First-principles data

compound  case  theory  remark  result
clean Cu(110)  ordered monolayer of the phosphonic acid C18H39O3P (R-PO(OH)2 → RPO3H* + ½ H2, R = octadecyl), 4.46 molecules per nm², 2 per cell  BEEF-vdW on rev-vdW-DF2 geometries  this kind of calculation missed its lab check; such changes were mostly too negative; a thicker slab binds a little more weakly  change in work function on coating -0.31 eV
bare Ru(0001)  ordered monolayer of the phosphonic acid C6H2F5O3P (R-PO(OH)2 → RPO3H* + ½ H2, R = pentafluorophenyl), 2.65 molecules per nm², 1 per cell  rev-vdW-DF2  this kind of calculation missed its lab check; such changes were mostly too negative  change in work function on coating -0.76 eV
clean (10-10) facet of AlN  ordered monolayer of the carboxylic acid C12H22O2 (R-COOH → RCOO* + H*, R = undec-10-enyl, H* on a surface anion), 4.32 molecules per nm², 2 per cell  r2SCAN+rVV10 on rev-vdW-DF2 geometries  this kind of calculation missed its lab check; such changes were mostly too negative  change in work function on coating (the step in the vacuum level, with no band bending) -0.69 eV
clean (100) facet of TiC  ordered monolayer of the thiol C4H10S (R-SH → RS* + ½ H2, R = butyl), 4.29 molecules per nm², 2 per cell  rev-vdW-DF2  this kind of calculation missed its lab check; such changes were mostly too negative  change in work function on coating -2.02 eV
clean (-111) surface of monoclinic ZrO<sub>2</sub>  ordered monolayer of the carboxylic acid C12H22O2 (R-COOH → RCOO* + H*, R = undec-10-enyl, H* on a surface anion), 4.51 molecules per nm², 2 per cell  optB88-vdW on rev-vdW-DF2 geometries  this kind of calculation missed its lab check; such changes were mostly too negative  change in work function on coating (the step in the vacuum level, with no band bending) -1.01 eV
hydroxylated rutile SnO2(110), with 4.7 terminal OH and 4.7 bridging OH per nm²  ordered monolayer of the aminosilane C12H29NSi (O-H* + R-SiMe2(NMe2) → O-SiMe2R* + HNMe2, R = octyl), 2.33 molecules per nm², 1 per cell  rev-vdW-DF2  this kind of calculation missed its lab check; sensitive to the slab's thickness; such changes were mostly too negative  change in work function on coating (the step in the vacuum level, with no band bending) -0.25 eV
bare rutile TiO2(110)  ordered monolayer of the phosphonic acid C10H6F17O3P (R-PO(OH)2 → RPO3H* + H*, R = 1H,1H,2H,2H-perfluorodecyl, H* on a surface anion), 2.09 molecules per nm², 2 per cell  BEEF-vdW on rev-vdW-DF2 geometries  this kind of calculation missed its lab check; sensitive to the slab's thickness; such changes were mostly too negative  change in work function on coating (the step in the vacuum level, with no band bending) -0.01 eV
clean (10-10) facet of GaN  ordered monolayer of the carboxylic acid C12H22O2 (R-COOH → RCOO* + H*, R = undec-10-enyl, H* on a surface anion), 2.43 molecules per nm², 2 per cell  BEEF-vdW on rev-vdW-DF2 geometries  this kind of calculation missed its lab check; such changes were mostly too negative  change in work function on coating (the step in the vacuum level, with no band bending) -1.06 eV
Si(111), with one OH on each top Si atom  ordered monolayer of the aminosilane C8H21NSi (O-H* + R-SiMe2(NMe2) → O-SiMe2R* + HNMe2, R = butyl), 3.13 molecules per nm², 2 per cell  r2SCAN+rVV10 on rev-vdW-DF2 geometries  this kind of calculation missed its lab check; such changes were mostly too negative  change in work function on coating (the step in the vacuum level, with no band bending) -0.36 eV
clean Al(111)  ordered monolayer of the sulfonic acid C4H10O3S (R-SO3H → RSO3* + ½ H2, R = butyl), 4.15 molecules per nm², 2 per cell  optB88-vdW on rev-vdW-DF2 geometries  this kind of calculation missed its lab check; such changes were mostly too negative; noisy by about 0.05 eV; a thicker slab binds a little more weakly  change in work function on coating -0.87 eV
bare Ta(110)  ordered monolayer of the amine C6H7N (R-NH2 → RNH2*, R = phenyl), 4.35 molecules per nm², 2 per cell  optB88-vdW on rev-vdW-DF2 geometries  this kind of calculation missed its lab check; such changes were mostly too negative; noisy by about 0.05 eV; not every molecule is bonded to the surface; a ring has leant over, and binds through its carbons  change in work function on coating -1.71 eV
bare Ni(111)  ordered monolayer of the phosphonic acid C12H27O3P (R-PO(OH)2 → RPO3H* + ½ H2, R = dodecyl), 4.81 molecules per nm², 1 per cell  rev-vdW-DF2  this kind of calculation missed its lab check; such changes were mostly too negative  change in work function on coating -1.30 eV
clean (110) facet of RuAl  ordered monolayer of the thiol C18H38S (R-SH → RS* + ½ H2, R = octadecyl), 5.32 molecules per nm², 2 per cell  rev-vdW-DF2  this kind of calculation missed its lab check; r2SCAN+rVV10's magnetism here may be an artefact; such changes were mostly too negative  change in work function on coating -1.47 eV
bare (1-102) surface of α-Al<sub>2</sub>O<sub>3</sub>  ordered monolayer of the sulfonic acid C18H38O3S (R-SO3H → RSO3* + H*, R = octadecyl, H* on a surface anion), 4.11 molecules per nm², 1 per cell  rev-vdW-DF2  this kind of calculation missed its lab check; such changes were mostly too negative  change in work function on coating (the step in the vacuum level, with no band bending) -1.16 eV
clean Rh(111)  ordered monolayer of the phosphonic acid C2H7O3P (R-PO(OH)2 → RPO3H* + ½ H2, R = ethyl), 4.02 molecules per nm², 1 per cell  BEEF-vdW on rev-vdW-DF2 geometries  this kind of calculation missed its lab check; such changes were mostly too negative  change in work function on coating -1.41 eV
clean (100) facet of TiN  ordered monolayer of the phosphonic acid C18H39O3P (R-PO(OH)2 → RPO3H* + ½ H2, R = octadecyl), 4.48 molecules per nm², 2 per cell  rev-vdW-DF2  this kind of calculation missed its lab check; such changes were mostly too negative  change in work function on coating 0.37 eV
bare tetragonal SrTiO3(001), TiO2-ended  ordered monolayer of the thiol C6H6S (R-SH → RS* + H*, R = phenyl, H* on a surface anion), 4.95 molecules per nm², 3 per cell  r2SCAN+rVV10 on rev-vdW-DF2 geometries  this kind of calculation missed its lab check; such changes were mostly too negative; not every molecule is bonded to the surface; protons moved, so the layer isn't quite the equation's product  change in work function on coating (the step in the vacuum level, with no band bending) 0.58 eV
α-quartz SiO2(10-10) with 7.6 vicinal silanols per nm²  ordered monolayer of the aminosilane C12H29NSi (O-H* + R-SiMe2(NMe2) → O-SiMe2R* + HNMe2, R = octyl), 2.55 molecules per nm², 2 per cell  BEEF-vdW on rev-vdW-DF2 geometries  this kind of calculation missed its lab check; such changes were mostly too negative  change in work function on coating (the step in the vacuum level, with no band bending) -1.08 eV
clean Pt(111)  ordered monolayer of the sulfonic acid C8H18O3S (R-SO3H → RSO3* + ½ H2, R = octyl), 4.28 molecules per nm², 2 per cell  rev-vdW-DF2  this kind of calculation missed its lab check; such changes were mostly too negative; includes a rearrangement of the surface  change in work function on coating -1.53 eV
bare Nb(110)  ordered monolayer of the phosphonic acid C12H27O3P (R-PO(OH)2 → RPO3H* + ½ H2, R = dodecyl), 4.34 molecules per nm², 1 per cell  r2SCAN+rVV10 on rev-vdW-DF2 geometries  this kind of calculation missed its lab check; such changes were mostly too negative  change in work function on coating -2.50 eV
bare β-Ga<sub>2</sub>O<sub>3</sub>(010)  ordered monolayer of the carboxylic acid C9H18O2 (R-COOH → RCOO* + H*, R = octyl, H* on a surface anion), 4.37 molecules per nm², 3 per cell  r2SCAN+rVV10 on rev-vdW-DF2 geometries  this kind of calculation missed its lab check; such changes were mostly too negative  change in work function on coating (the step in the vacuum level, with no band bending) -1.92 eV
H-covered diamond(111) with one H per top C site  ordered monolayer of the alkyne C14H26 (C-H* + R-C≡CH → C-CH=CHR*, R = dodecyl), 3.65 molecules per nm², 1 per cell  BEEF-vdW on rev-vdW-DF2 geometries  this kind of calculation missed its lab check; such changes were mostly too negative  change in work function on coating (the step in the vacuum level, with no band bending) -0.45 eV
clean tetragonal W<sub>2</sub>N(001) with the β-Mo<sub>2</sub>N structure  ordered monolayer of the thiol C4H10S (R-SH → RS* + ½ H2, R = butyl), 3.64 molecules per nm², 2 per cell  r2SCAN+rVV10 on rev-vdW-DF2 geometries  this kind of calculation missed its lab check; such changes were mostly too negative  change in work function on coating -0.80 eV
bare Ir(111)  ordered monolayer of the alkyne C10H18 (R-C≡CH → RCC* + ½ H2, R = octyl), 4.49 molecules per nm², 2 per cell  rev-vdW-DF2  this kind of calculation missed its lab check; such changes were mostly too negative  change in work function on coating -1.91 eV
bare ZrN(100)  ordered monolayer of the amine C18H39N (R-NH2 → RNH2*, R = octadecyl), 3.82 molecules per nm², 2 per cell  r2SCAN+rVV10 on rev-vdW-DF2 geometries  this kind of calculation missed its lab check; such changes were mostly too negative  change in work function on coating -1.17 eV
bare wurtzite ZnO(10-10)  ordered monolayer of the thiol C6H5F9S (R-SH → RS* + H*, R = 1H,1H,2H,2H-perfluorohexyl, H* on a surface anion), 2.98 molecules per nm², 1 per cell  optB88-vdW on rev-vdW-DF2 geometries  this kind of calculation missed its lab check; such changes were mostly too negative  change in work function on coating (the step in the vacuum level, with no band bending) 0.23 eV
clean Pd(111)  ordered monolayer of the amine C10H6F17N (R-NH2 → RNH2*, R = 1H,1H,2H,2H-perfluorodecyl), 3.81 molecules per nm², 1 per cell  optB88-vdW on rev-vdW-DF2 geometries  this kind of calculation missed its lab check; r2SCAN+rVV10's magnetism here may be an artefact; such changes were mostly too negative; noisy by about 0.05 eV  change in work function on coating -1.65 eV
bare WC(0001), ending in W  ordered monolayer of the phosphonic acid C8H19O3P (R-PO(OH)2 → RPO3H* + ½ H2, R = octyl), 4.55 molecules per nm², 1 per cell  rev-vdW-DF2  this kind of calculation missed its lab check; such changes were mostly too negative  change in work function on coating -2.90 eV
bare RuO2(110)  ordered monolayer of the thiol C4H10S (R-SH → RS* + H*, R = butyl, H* on a surface anion), 5.1 molecules per nm², 2 per cell  r2SCAN+rVV10 on rev-vdW-DF2 geometries  this kind of calculation missed its lab check; r2SCAN+rVV10's magnetism here may be an artefact; such changes were mostly too negative; without spin, though the layer may be magnetic  change in work function on coating -2.23 eV
clean rutile GeO<sub>2</sub>(110) slab  ordered monolayer of the alcohol C8H18O (R-OH → RO* + H*, R = octyl, H* on a surface anion), 4.2 molecules per nm², 3 per cell  rev-vdW-DF2  this kind of calculation missed its lab check; sensitive to the slab's thickness; such changes were mostly too negative; protons moved, so the layer isn't quite the equation's product  change in work function on coating (the step in the vacuum level, with no band bending) -2.31 eV
clean Re(0001)  ordered monolayer of the amine C10H6F17N (R-NH2 → RNH2*, R = 1H,1H,2H,2H-perfluorodecyl), 3.05 molecules per nm², 1 per cell  optB88-vdW on rev-vdW-DF2 geometries  this kind of calculation missed its lab check; such changes were mostly too negative; noisy by about 0.05 eV  change in work function on coating -1.76 eV
bare β-Mo<sub>2</sub>N(001)  ordered monolayer of the carboxylic acid C13H26O2 (R-COOH → RCOO* + ½ H2, R = dodecyl), 5.54 molecules per nm², 1 per cell  r2SCAN+rVV10 on rev-vdW-DF2 geometries  this kind of calculation missed its lab check; r2SCAN+rVV10's magnetism here may be an artefact; such changes were mostly too negative  change in work function on coating -0.90 eV